| compound | space group | case | method | remark | result |
|---|---|---|---|---|---|
| CaBi3Fe3TiO12 | R3, #146 | using the SrBi3Fe3TiO12 cell parameters | DFT-PBEsol | - | net magnetic moment 0.55 μB per atom |
| PbBeZn2Te4 | P3m1 | - | r2SCANh | - | computed smallest direct gap 1.905 eV |
| Co3Pd4Ni | Pmm2, #25 | uniaxial strain ∥ [010]: -1% | DFT (r2SCAN) | - | net magnetic moment 1.03 μB per atom |
| Pd5Ag2Cu2Sn3 | Imm2, #44 | uniaxial strain ∥ [001]: +2.4% | PET-OMat-S (machine-learned potential) | - | energy relative to the unstrained cell 1.785 meV/atom; uniaxial stress, positive in tension 1.449 GPa |
| Cd2CoSn | P6_3/mmc, #194 | - | SevenNet-l3i5 (machine-learned potential) | - | lowest optical phonon at the zone centre (negative if imaginary) 40.81 cm⁻¹ |
| Cd3MnS3Se | Amm2, #38 | +2% isotropic strain within the (001) plane | hybrid DFT (HSE06) | - | largest spin moment on one atom 4.485 μB |
| ScPbIO6 | P312, #149 | - | DFT (r2SCAN) | doubtful: two programs disagree under PBEsol | median energy of the optical transitions 8.068 eV |
| Co5Al7 | Amm2, #38 | shear strain of +4.5% between the [100] and [010] directions | HISS | doubtful: the cells may be in different spin or electronic states, so their differences needn't come from the stated change | density of states within about 0.4 eV of the Fermi level 0.227 states/eV per atom; spin polarisation near the Fermi level -12.61 %; largest spin moment on one atom 1.614 μB |